Formula	Space group	System	Method	Remark	Hole mass (harmonic mean over directions) [m_e]
triclinic C12H10Cl2HgN2O4	P-1	pressure: 1 GPa	HSE06+D3	doubtful	2.061